## two-atom system of uncharged Rh and Ag in free space, lowest electronic state found, the interaction energy over the bare nuclei's repulsion
scalar-relativistic r²SCAN results
remark: not checked against measurements
screening function (0.35 Å apart): 0.0961
screening function (0.4 Å apart): 0.0753
screening function (0.45 Å apart): 0.0605
screening function (0.5 Å apart): 0.0497
screening function (0.6 Å apart): 0.0340
screening function (0.7 Å apart): 0.0228

## two-atom system of uncharged Al and Mn in free space, lowest electronic state found, the interaction energy over the bare nuclei's repulsion
scalar-relativistic r²SCAN results
remark: not checked against measurements
screening function (1.6 Å apart): 0.00136
screening function (1.8 Å apart): 0.000407
screening function (2 Å apart): -0.000109
screening function (2.2 Å apart): -0.000339

## two-atom system of uncharged Cs and Os in free space, lowest electronic state found, the interaction energy over the bare nuclei's repulsion
scalar-relativistic r²SCAN results
remark: not checked against measurements
screening function (0.9 Å apart): 0.00778
screening function (1 Å apart): 0.00547
screening function (1.1 Å apart): 0.00384

## two-atom system of uncharged S and Pd in free space, lowest electronic state found, the interaction energy over the bare nuclei's repulsion
scalar-relativistic r²SCAN results
remark: not checked against measurements
screening function (2 Å apart): -0.000614

## two-atom system of uncharged Hf and Pb in free space, lowest electronic state found, the interaction energy over the bare nuclei's repulsion
scalar-relativistic r²SCAN results
remark: not checked against measurements
screening function (0.45 Å apart): 0.0413
screening function (0.5 Å apart): 0.0321
screening function (0.6 Å apart): 0.0197
screening function (0.7 Å apart): 0.0127
screening function (0.8 Å apart): 0.00844
screening function (0.9 Å apart): 0.00571

## an isolated pair of neutral Y and Nb atoms, lowest electronic state found, the interaction energy over the bare nuclei's repulsion
scalar-relativistic r²SCAN results
remark: not checked against measurements
screening function (0.3 Å apart): 0.128
screening function (0.4 Å apart): 0.0811
screening function (0.45 Å apart): 0.0653
screening function (0.5 Å apart): 0.0518
screening function (0.6 Å apart): 0.0342
screening function (0.7 Å apart): 0.0239

## two-atom system of uncharged Ne and Ba in free space, lowest electronic state found, the interaction energy over the bare nuclei's repulsion
scalar-relativistic r²SCAN results
remark: not checked against measurements
screening function (0.2 Å apart): 0.243
screening function (0.25 Å apart): 0.187
screening function (0.3 Å apart): 0.149
screening function (0.4 Å apart): 0.0982
screening function (0.45 Å apart): 0.0797
screening function (0.5 Å apart): 0.0655

## two-atom system of uncharged Mn and Lu in free space, lowest electronic state found, the interaction energy over the bare nuclei's repulsion
scalar-relativistic r²SCAN results
remark: not checked against measurements
screening function (0.3 Å apart): 0.115
screening function (0.35 Å apart): 0.0890
screening function (0.4 Å apart): 0.0688
screening function (0.45 Å apart): 0.0535
screening function (0.5 Å apart): 0.0422
screening function (0.6 Å apart): 0.0272

## two-atom system of uncharged Cl and Te in free space, lowest electronic state found, the interaction energy over the bare nuclei's repulsion
scalar-relativistic r²SCAN results
remark: not checked against measurements
screening function (0.25 Å apart): 0.181
screening function (0.3 Å apart): 0.145
screening function (0.35 Å apart): 0.115
screening function (0.4 Å apart): 0.0920
screening function (0.45 Å apart): 0.0752
screening function (0.5 Å apart): 0.0627

## two-atom system of uncharged Br and Ag in free space, lowest electronic state found, the interaction energy over the bare nuclei's repulsion
scalar-relativistic r²SCAN results
remark: not checked against measurements
screening function (2.2 Å apart): -0.000254

## two-atom system of uncharged O and Te in free space, lowest electronic state found, the interaction energy over the bare nuclei's repulsion
scalar-relativistic r²SCAN results
remark: not checked against measurements
screening function (0.2 Å apart): 0.257
screening function (0.25 Å apart): 0.198
screening function (0.3 Å apart): 0.156
screening function (0.35 Å apart): 0.127
screening function (0.4 Å apart): 0.105
screening function (0.45 Å apart): 0.0863

## two-atom system of uncharged Li and Ni in free space, lowest electronic state found, the interaction energy over the bare nuclei's repulsion
scalar-relativistic r²SCAN results
remark: not checked against measurements
screening function (0.3 Å apart): 0.177
screening function (0.35 Å apart): 0.139
screening function (0.4 Å apart): 0.111
screening function (0.45 Å apart): 0.0907
screening function (0.5 Å apart): 0.0747
screening function (0.6 Å apart): 0.0510

## two-atom system of uncharged He and Zn in free space, lowest electronic state found, the interaction energy over the bare nuclei's repulsion
scalar-relativistic r²SCAN results
remark: not checked against measurements
screening function (1.2 Å apart): 0.00792
screening function (1.3 Å apart): 0.00612
screening function (1.4 Å apart): 0.00484
screening function (1.5 Å apart): 0.00390
screening function (1.6 Å apart): 0.00317
screening function (1.8 Å apart): 0.00214

## two-atom system of uncharged Ga and Rh in free space, lowest electronic state found, the interaction energy over the bare nuclei's repulsion
scalar-relativistic r²SCAN results
remark: not checked against measurements
screening function (0.7 Å apart): 0.0217
screening function (0.8 Å apart): 0.0149
screening function (0.9 Å apart): 0.0105
screening function (1 Å apart): 0.00732
screening function (1.1 Å apart): 0.00507
screening function (1.2 Å apart): 0.00343

## two-atom system of uncharged Be and Sr in free space, lowest electronic state found, the interaction energy over the bare nuclei's repulsion
scalar-relativistic r²SCAN results
remark: not checked against measurements
screening function (1.4 Å apart): 0.00630
screening function (1.5 Å apart): 0.00500
screening function (1.6 Å apart): 0.00404
screening function (1.8 Å apart): 0.00271
screening function (2 Å apart): 0.00181
screening function (2.2 Å apart): 0.00124

## an isolated pair of neutral O and W atoms, lowest electronic state found, the interaction energy over the bare nuclei's repulsion
scalar-relativistic r²SCAN results
remark: not checked against measurements
screening function (0.2 Å apart): 0.218
screening function (0.25 Å apart): 0.166
screening function (0.3 Å apart): 0.130
screening function (0.35 Å apart): 0.101
screening function (0.4 Å apart): 0.0791
screening function (0.45 Å apart): 0.0630